DFT results

Compound	Symmetry	System	Method	Remark	Result
MgSr₅	#189	-	DFT (LDA)	doubtful: the average over energy may be far from the value at the Fermi level itself, and can even change the other way	density of states within about 0.2 eV of the Fermi level 1.067 states/eV per atom
Hf2NbSb	P4/mmm	-	TPSS	-	density of states within about 0.2 eV of the Fermi level 0.604 states/eV per atom; mean Fermi velocity 4.420 10⁵ m/s
Rh₂FeTa	#123	-	DFT-HSE06	-	density of states within about 0.2 eV of the Fermi level 0.228 states/eV per atom; spin polarisation near the Fermi level -59.76 %; largest spin moment on one atom 3.251 μB
VTiSi₂	#26	-	DFT-PBEsol	-	density of states within about 0.2 eV of the Fermi level 0.687 states/eV per atom; shear modulus (Hill average) 102.7 GPa; Young's modulus (Hill average) 256.7 GPa; Poisson's ratio (Hill average) 0.249; longitudinal speed of sound in a polycrystal 8.081 km/s; transverse speed of sound in a polycrystal 4.670 km/s
MAX-phase AlTi₂N	-	under +1.12% shear between [0001] and [112̄0]	optB88-vdW	-	density of states within about 0.2 eV of the Fermi level 0.477 states/eV per atom; energy relative to the unstrained cell 0.655 meV/atom; shear stress 1.425 GPa
SnGa₂Cu₂	#164	-	DFT-HSE06	-	density of states within about 0.2 eV of the Fermi level 0.233 states/eV per atom
Si5C2Ge2Sn	R3m	-	DFT (LDA)	-	density of states within about 0.2 eV of the Fermi level 0.252 states/eV per atom
GaCuNiSr	#160	-	r2SCAN+rVV10	-	density of states within about 0.2 eV of the Fermi level 0.503 states/eV per atom; mean Fermi velocity 5.789 10⁵ m/s